Calculated properties

Q: What does a mean-field microkinetic model on RPBE//rev-vdW-DF2 (worse than guessing on published processes) give for an AB-type thermal ALD process for Rh on Rh(111) (A = Rh(cod)Cp, B = N2H4) (doses: 10 Pa for 2 s then 100 Pa for 10 s, with 5 s purges, cod: 1,5-cyclooctadiene) (remark: this model missed its lab check; the model has no sink for the precursor's carbon, so any that stays limits growth; no growth of Rh; that may be false, as this functional puts deposition too far uphill)?
A: The net Rh atom uptake per ALD cycle at 100 °C is 0.00 atoms/nm², the net Rh atom uptake per ALD cycle at 200 °C is 0.00 atoms/nm², the net Rh atom uptake per ALD cycle at 300 °C is 0.00 atoms/nm² and the net Rh atom uptake per ALD cycle at 400 °C is 0.00 atoms/nm².